Calculations on Ge2SSe (P4/nmm) with PET-MAD-S 1.6 (machine-learned potential) yield a lowest zone-center optical phonon frequency (negative if imaginary) of -132.8 cm^-1.
With rigid-ion Morse (force field), we obtain for CaZnO2 (P-4m2) (-1.5% biaxial strain in the (001) plane) (remark: doubtful: it relaxed to a cell whose proportions differ from the given one's by over 8%) a lowest zone-center optical phonon frequency (negative if imaginary) of 179.4 cm^-1.
Calculations on cubic potassium hexachloroniobate(V) (No. 216) (ε_biax = +1.6% in the (001) plane) with DFT-LDA yield a lowest zone-center optical phonon frequency (negative if imaginary) of -35.69 cm^-1.
With MACE-MPA-0 (machine-learned potential), we obtain for LaLuO3 (P3m1) (+1.2% biaxial strain in the (0001) plane) a lowest zone-center optical phonon frequency (negative if imaginary) of 80.66 cm^-1.
Calculations on monoclinic Li3Sn2Bi2 (No. 12) with PET-MAD-S 1.6 (machine-learned potential) yield a lowest zone-center optical phonon frequency (negative if imaginary) of -88.67 cm^-1.
With DFT (PBEsol), we obtain for paraelectric lithium metatantalate (-2.25% [1-100] uniaxial strain) a lowest zone-center optical phonon frequency (negative if imaginary) of -175.1 cm^-1.
Calculations on Ag2CuBi (P3m1) with MACE-MPA-0 (machine-learned potential) yield a lowest zone-center optical phonon frequency (negative if imaginary) of 34.67 cm^-1.
With SevenNet-0 (machine-learned potential), we obtain for delafossite CuInO2 (R-3m) a lowest zone-center optical phonon frequency (negative if imaginary) of 109.8 cm^-1.
Calculations on cubic FeCoZnSi (No. 216) with DFT (PBE) yield a lowest zone-center optical phonon frequency (negative if imaginary) of 153.0 cm^-1.
With PET-OMat-S (machine-learned potential), we obtain for Eu2SeTe (P4/mmm) a lowest zone-center optical phonon frequency (negative if imaginary) of 48.63 cm^-1.
With PET-OMat-S (machine-learned potential), we obtain for orthorhombic Hf2ZrVO8 (No. 25) a lowest zone-center optical phonon frequency (negative if imaginary) of -92.73 cm^-1.
Calculations on orthorhombic Fe2PtNi (No. 65) with EAM (force field) yield a lowest zone-center optical phonon frequency (negative if imaginary) of 89.62 cm^-1.
Calculations on trigonal Sn3Se2Te (No. 164) (ε_biax = +1.5% in the (0001) plane) with DFT (PBE) yield a lowest zone-center optical phonon frequency (negative if imaginary) of -56.14 cm^-1.
With r2SCAN meta-GGA, we obtain for a nanosheet of stannic selenide a lowest zone-center optical phonon frequency (negative if imaginary) of 112.3 cm^-1.
With DFT (PBE), we obtain for orthorhombic Mo3B (No. 63) a lowest zone-center optical phonon frequency (negative if imaginary) of 141.1 cm^-1.
With DFT (PBEsol), we obtain for rock-salt cadmium monosulfide (ε_biax = +1.5% in the (001) plane) a lowest zone-center optical phonon frequency (negative if imaginary) of 108.8 cm^-1.
With DFT (PBE), we obtain for tetragonal NbWO5 (No. 107) a lowest zone-center optical phonon frequency (negative if imaginary) of 38.72 cm^-1.
With r2SCAN meta-GGA, we obtain for rhombohedral yttrium orthoscandate (No. 155) a lowest zone-center optical phonon frequency (negative if imaginary) of 166.7 cm^-1.
With r2SCAN meta-GGA, we obtain for orthorhombic Mg2CdZn2S5 (No. 44) a lowest zone-center optical phonon frequency (negative if imaginary) of 49.97 cm^-1, an average high-frequency dielectric constant of 4.701 and a mean long-wavelength refractive index of 2.168.
With PBE+D3(BJ), we obtain for trigonal zirconium(IV) selenide (No. 164) a lowest zone-center optical phonon frequency (negative if imaginary) of 108.4 cm^-1.
When unstrained AlN (P63mc) is measured, the electronic permittivity is 4.6. With DFT (PBE), we obtain for wurtzite AlN (P63mc) (+3.6% shear strain between [0001] and [1-100]) a lowest zone-center optical phonon frequency (negative if imaginary) of 236.6 cm^-1 and an average high-frequency dielectric constant of 4.551.
With MACE-MPA-0 (machine-learned potential), we obtain for orthorhombic aluminum orthotantalate (No. 65) a lowest zone-center optical phonon frequency (negative if imaginary) of 125.0 cm^-1.
Calculations on cubic TiPtSi (No. 216) with DFT (PBE) yield a lowest zone-center optical phonon frequency (negative if imaginary) of 247.3 cm^-1, an average high-frequency dielectric constant of 18.24, a mean long-wavelength refractive index of 4.271 and a Δn (ne − no) of 0.000.
Calculations on trigonal HgMgSe2 (No. 156) with DFT (PBEsol) yield a lowest zone-center optical phonon frequency (negative if imaginary) of 32.30 cm^-1.
Calculations on tetragonal hafnium zirconate (No. 115) (+3.6% biaxial strain parallel to (001), zero out-of-plane strain) with MACE-MPA-0+D3(BJ) (machine-learned potential) yield a lowest zone-center optical phonon frequency (negative if imaginary) of -81.10 cm^-1.
Calculations on cubic HfSc3N4 (No. 221) (ε = +3% along [001], all other strain components zero) with DFT (PBE) yield a lowest zone-center optical phonon frequency (negative if imaginary) of 165.0 cm^-1.
Calculations on cubic Ba2TiSnO6 (No. 225) (external pressure of 6 GPa) with DFT (PBEsol) yield a lowest zone-center optical phonon frequency (negative if imaginary) of 131.3 cm^-1.
Calculations on rhombohedral Ga5P3As2 (No. 160) with PET-MAD-S 1.6 (machine-learned potential) yield a lowest zone-center optical phonon frequency (negative if imaginary) of 50.92 cm^-1.
Calculations on trigonal MgCd3Se2Te2 (No. 156) with DFT (PBE) yield a lowest zone-center optical phonon frequency (negative if imaginary) of 27.47 cm^-1.
Measurements on unstrained GaN (P63mc) find a refractive index of 2.6 (at 400 nm). Measurements on unstrained GaN (wurtzite, P63mc) find an electronic permittivity of 5.35 (high-frequency). Calculations on alpha-gallium mononitride (ε_biax = -0.5% in the (0001) plane) with DFT (PBEsol) yield a lowest zone-center optical phonon frequency (negative if imaginary) of 136.7 cm^-1, an average high-frequency dielectric constant of 5.811 and a mean long-wavelength refractive index of 2.410.
Calculations on orthorhombic Ta2SiGe (No. 25) with DFT (PBEsol) yield a lowest zone-center optical phonon frequency (negative if imaginary) of 124.4 cm^-1.
Calculations on cubic Na2AgScF6 (No. 225) with DFT (PBEsol) yield a lowest zone-center optical phonon frequency (negative if imaginary) of -131.4 cm^-1.